## bis(N,N'-diisopropylacetamidinato)nickel adsorbed on α-cristobalite SiO2(101) with 4.9 single silanols per nm², molecular adsorption, coverage 0.61 nm⁻²
ωB97M-V//r2SCAN+rVV10 results
remark: the same calculation in r2SCAN+rVV10 missed its lab check
adsorbate binding energy Eb (more negative = stronger binding): -1.35 eV

## CH4 adsorbed on Ru(0001) with a precoverage of 13.8 CH nm⁻², surface cell area 1.02 nm²
rev-vdW-DF2 results
remark: this method missed its lab check on clean surfaces
adsorption energy ΔE_ads (exothermic negative): -0.14 eV
adsorption energy difference from the bare surface (positive if weaker): -0.02 eV